BaSiS3 (space group C2/m)
functional: DFT (PBEsol)
static permittivity: 13.7

RbCa2Cl5 (space group Immm), at 3 GPa
functional: r2SCAN+D3(BJ)
static permittivity: 6.3

10H-zinc sulphide (space group P63mc, #186), +1.5% biaxial strain in the (11-20) plane, other dimensions held
functional: DFT (PBEsol)
static permittivity: 9.3
observed: unstrained ZnS (phase not stated): static permittivity 8.3 (300 K)

Na2LaBiS4 (space group P2/m, #10)
functional: DFT (PBEsol)
static permittivity: 27.8

Rb2InLuS4 (space group P2/m, #10)
functional: DFT (PBEsol)
static permittivity: 13.6

Cs3YNb2O8 (space group P-3m1, #164)
functional: r2SCAN+D3(BJ)
static permittivity: 11.5

B1 zinc(II) oxide, -0.5% uniaxial strain along [111]
functional: PBEsol+D4
static permittivity: 24.8
observed: unstrained ZnO (P63mc): static permittivity 8.84 (compressional-mode transducer orientation)

Zn4S2SeTe (space group Pm, #6), -1.6% uniaxial strain along [100]
functional: DFT (PBEsol)
remark: doubtful
static permittivity: 10.0

La2Se2HF (space group P-6m2, #187)
functional: r2SCAN meta-GGA
static permittivity: 16.3

SrCu2SiSSe3 (space group P1, #1)
functional: DFT (PBEsol)
remark: doubtful
static permittivity: 13.4

NaLaRuH6 (space group F-43m, #216), +6.75% shear strain between [001] and [110]
functional: DFT (PBEsol)
static permittivity: 12.4

In2Al2P3As (space group R3m, #160), +2% uniaxial strain along [0001], other dimensions held
functional: DFT (PBEsol)
remark: doubtful
static permittivity: 13.0

gallium niobate (GaNbO4) (space group C2/m, #12), -0.75% biaxial strain in the (001) plane
functional: DFT (PBEsol)
static permittivity: 15.1

Al4Sn2TeS (space group I-4, #82)
functional: DFT (PBEsol)
remark: doubtful
static permittivity: 17.0

CsRb2PF6 (space group R3)
functional: DFT (PBEsol)
static permittivity: 11.9

PbMg2CdZn2Se6 (space group Cm, #8)
functional: r2SCAN meta-GGA
static permittivity: 10.8